DFT-HSE06 predicts that Sr on the Cd site (Sr_Cd) in zinc-blende CdSe [F-43m, No. 216] (1 of 16 replaced) has an a of 6.191 Å, an average distance from the impurity site to the 4 nearest atoms of 2.944 Å and a volume change per atom of 2.310 %.
DFT-r2SCAN gives Sn on the Ga site (Sn_Ga) in AgGaSeTe [I2_12_12_1, No. 24] (1 of 8 replaced) an a of 6.149 Å, a unit-cell parameter b of 6.308 Å, a c-axis lattice parameter of 11.69 Å, an average distance from the impurity site to the 4 nearest atoms of 2.798 Å and a volume change per atom of 2.266 %.
DFT-r2SCAN predicts that Zn on the Ga site (Zn_Ga) (next to 6 Ga, 6 Pd and 1 Pt) in PtPd3Ga4 [R3, No. 146] (1 of 16 replaced) has an a of 6.945 Å, a c-axis lattice parameter of 8.473 Å, an average distance from the impurity site to the 13 nearest atoms of 2.813 Å and a volume change per atom of -0.184 %.
DFT-r2SCAN predicts that Ti6CuZn [P4/mmm] has an a of 3.977 Å and a c-axis lattice parameter of 7.970 Å.
DFT-r2SCAN gives Ni3Cu2Ga [Cmmm] an a of 3.675 Å, a unit-cell parameter b of 10.90 Å, a c-axis lattice parameter of 3.345 Å, a density of 9.241 g/cm^3, an average nearest-neighbor distance of 2.460 Å and a minimum atomic pair distance r_min of 2.452 Å.
DFT-PBEsol gives Mn5Co [Cmmm] (remark: doubtful) an a of 3.488 Å, a unit-cell parameter b of 10.59 Å, a c-axis lattice parameter of 3.437 Å, a density of 8.725 g/cm^3, an average nearest-neighbor distance of 2.433 Å and a minimum atomic pair distance r_min of 2.425 Å.
DFT-r2SCAN predicts that Pt substituting for Ru in Sc4RuAg [P4/mmm] (1 in 4) has an a of 3.245 Å, a c-axis lattice parameter of 11.93 Å, an average distance from the impurity site to the 8 nearest atoms of 2.793 Å and a volume change per atom of 0.394 %.
DFT-HSE06 gives LiH2OCl [Pmma, No. 51] an a of 5.881 Å, a unit-cell parameter b of 3.856 Å and a c-axis lattice parameter of 5.023 Å.